{"compound": "InP₃Sb₄", "space_group": "Cm", "system": "cell parameters taken from InB₃Sb₄", "method": "HISS", "calculated band gap [eV]": 0.0}
{"compound": "Nb2GaAl3", "space_group": "R-3m", "method": "TM", "density of states within about 0.2 eV of the Fermi level [states/eV per atom]": 0.585}
{"compound": "BaGa2Sb", "space_group": "P4mm", "method": "HISS", "remark": "without LO-TO splitting", "top optical phonon [cm-1]": 172}
{"compound": "Mo₃TaW", "space_group": "I4mm", "method": "DFT (PBEsol)", "lowest optical phonon at the zone centre (negative if imaginary) [cm⁻¹]": 103.0, "resistivity from phonons at 300 K (in the basal plane) [μΩ cm]": 4.362, "resistivity from phonons at 300 K (along c) [μΩ cm]": 5.220, "electron-phonon coupling constant λ": 0.198, "electrons' mean free path at 300 K [nm]": 24.17}
{"compound": "Br₄GeK₂", "space_group": "C2/m", "system": "ε_biax = +1% in the (001) plane", "method": "DFT (LDA)", "volume [Å³/atom]": 30}
{"compound": "Au₃Se₄Ta", "space_group": "P4̄3m", "method": "evGW0@PBEsol", "calculated band gap [eV]": 1.0}
{"compound": "GeHfN₄Pb₂", "space_group": "Cm", "method": "hybrid DFT (HSE06)", "mean electron mass [m_e]": 0.50}
{"compound": "GeNi₂SiY₂", "space_group": "P6̄m2", "system": "cell parameters taken from La₂Ni₂GeSi", "method": "r2SCAN+SOC", "density of states within about 0.2 eV of the Fermi level [states/eV per atom]": 0.869}
{"compound": "rubidium hydrosulfide (RbHS)", "space_group": "Cmcm", "system": "ε_biax = -1% in the (001) plane", "method": "hybrid DFT (HSE06)", "calculated band gap [eV]": 4.2}
{"compound": "Br₄CdZn", "space_group": "P222₁", "method": "optB88-vdW", "hole mass (harmonic mean over directions) [m_e]": 0.931}
{"compound": "BeTe", "space_group": "F-43m", "system": "-2.25% uniaxial strain along [110]", "method": "CAM-B3LYP", "calculated band gap [eV]": 5.3, "experimental value": "unstrained BeTe (F-43m): band gap 2.8 eV"}
{"compound": "Li₅PS", "space_group": "P4/mmm", "method": "vdW-DF-cx", "elastic constant C13 [GPa]": 26.79, "elastic constant C33 [GPa]": 71.85, "elastic constant C44 [GPa]": 49.91, "Poisson's ratio (Hill average)": 0.162, "longitudinal speed of sound in a polycrystal [km/s]": 7.632, "transverse speed of sound in a polycrystal [km/s]": 4.848}
{"compound": "PdNi2Al", "space_group": "P4/mmm", "method": "MACE-MPA-0 (machine-learned potential)", "remark": "without LO-TO splitting", "top optical phonon [cm-1]": 271}
{"compound": "C₄Sn₂TiV", "space_group": "P3m1", "system": "cell parameters taken from HfTiSn₂C₄", "method": "optB86b-vdW", "density of states within about 0.2 eV of the Fermi level [states/eV per atom]": 0.436}
{"compound": "CdZn3S3Te", "space_group": "P3m1", "method": "DFT (r2SCAN)", "mean electron mass [m_e]": 0.16}
{"compound": "Al₂C₂NbTi₃", "space_group": "P3m1", "method": "hybrid DFT (HSE06)", "volume [Å³/atom]": 14}
{"compound": "CsP₂RbZn₂", "space_group": "P3̄m1", "method": "DFT (r2SCAN)", "hole mass (harmonic mean over directions) [m_e]": 0.219}
{"compound": "LaScPS", "space_group": "R3m", "method": "rMS-RPBEl", "density of states within about 0.2 eV of the Fermi level [states/eV per atom]": 0.361, "mean Fermi velocity [10⁵ m/s]": 6.274}
{"compound": "F₂MgSSr", "space_group": "P4mm", "method": "AM05", "energy of formation [eV/atom]": -2.8}
{"compound": "InGa4As5", "space_group": "R3m", "method": "GFN1-xTB (tight binding)", "volume [Å³/atom]": 24}
{"compound": "Mo2WB6", "space_group": "R-3m", "method": "HISS", "remark": "without LO-TO splitting", "top optical phonon [cm-1]": 920}
{"compound": "HgSeTe₃Zn₃", "space_group": "Pmm2", "method": "DFT (LDA)", "shear modulus (Hill average) [GPa]": 23.33, "Young's modulus (Hill average) [GPa]": 61.38, "Poisson's ratio (Hill average)": 0.315, "longitudinal speed of sound in a polycrystal [km/s]": 3.640, "transverse speed of sound in a polycrystal [km/s]": 1.891}
{"compound": "Al₉NbTaW", "space_group": "Fmm2", "method": "DFT (PBEsol)", "energy of formation [eV/atom]": -0.3}
{"compound": "delafossite copper aluminum oxide", "space_group": "R3̄m", "system": "+1.5% biaxial (101̄0) strain at constant perpendicular cell length", "method": "DFT (r2SCAN)", "lowest optical phonon at the zone centre (negative if imaginary) [cm⁻¹]": 155.7}
{"compound": "In₂N₆Sc₃Y", "space_group": "P3m1", "system": "ε_biax = +4.5% in the (101̄0) plane", "method": "DFT (r2SCAN)", "volume [Å³/atom]": 13}
{"compound": "PbS₂Se₃Zn₄", "space_group": "R3m", "system": "cell parameters taken from HgZn₄S₂Se₃", "method": "DFT (r2SCAN)", "lowest optical phonon at the zone centre (negative if imaginary) [cm⁻¹]": -32.09}
{"compound": "Fe₂Pt", "space_group": "Cmmm", "method": "DFT (r2SCAN)", "lowest optical phonon at the zone centre (negative if imaginary) [cm⁻¹]": 87.60}
{"compound": "PtS", "space_group": "P42/mmc", "system": "-1.5% biaxial strain in the (100) plane", "method": "M11", "calculated smallest direct gap [eV]": 6.549, "experimental value": "unstrained PtS (P42/mmc): optical gap 0.8 eV (300 K, direct)"}
{"compound": "O₆PbRe₂", "space_group": "P3̄1m", "method": "hybrid DFT (HSE06)", "energy of formation [eV/atom]": -1.3}
{"compound": "AuMoZr₂", "space_group": "P4/mmm", "system": "[100]–[001] shear strain: +0.75%", "method": "PET-MAD-S 1.6 (machine-learned potential)", "lowest optical phonon at the zone centre (negative if imaginary) [cm⁻¹]": 93.94}
{"compound": "lithium hydride (LiH)", "space_group": "R3m", "system": "ε_biax = -1.5% in the (0001) plane", "method": "hybrid DFT (HSE06)", "calculated band gap [eV]": 4.2}
{"compound": "In3Al2PSb4", "space_group": "R3m", "method": "DFT (PBEsol)", "lowest optical phonon at the zone centre (negative if imaginary) [cm⁻¹]": 26.65}